1. amorphous InGaZnO₄ generated with a cooling rate of 270 K/ps, O atom (bonded to 1 In and 2 Ga; 3.25 Å from the defect) at an O vacancy (charge +2; the missing O was bonded to 1 Ga and 2 Zn; nearest metals Zn at 2.2 Å, Zn at 2.4 Å, Ga at 2.5 Å, Ga at 2.7 Å and Ga at 2.7 Å): HSE06 on r²SCAN geometries (remark: such values missed their lab check; a learned potential made the glass; includes a lasting rearrangement of the glass) electric quadrupole coupling constant C_Q of the O-17 nucleus 4.05 MHz